Calculated properties

formula; case; functional; remark; C_Q(¹⁷O) [MHz]; EFG asymmetry parameter η
InGaZnO₄ (amorphous, low density, 4.75 g/cm³); "O atom (bonded to 2 In and 1 Zn; 1.74 Å from the defect) at interstitial H (charge +1; as a hydroxyl; nearest metals Zn at 2.5 Å, In at 2.6 Å, Zn at 2.6 Å, In at 2.8 Å and In at 3.0 Å)"; r²SCAN; "such values missed their lab check; a learned potential made the glass"; -2.09; 0.77